PBEsol on HSE06 geometries predicts that a substitutional silver atom (Ag_Si) in diamond cubic Si (Fd-3m, No. 227) (charge 0, spin 1/2, about Cs symmetry, nucleus: Si with 4 Si at 2.35 to 2.37 Å, 2.35 Å from the atom with the most spin, mean of 2 alike) (remark: not the lowest state that a search found; not HSE06's ground state; may be spin-contaminated; sensitive to the k-mesh; rough, as it's sensitive to the k-mesh; the isotropic part lacks core polarization) has an A_iso(²⁹Si) of 11.9 MHz and an anisotropic part b of the silicon-29 hyperfine interaction (where A∥ = a + 2b) of 2.74 MHz.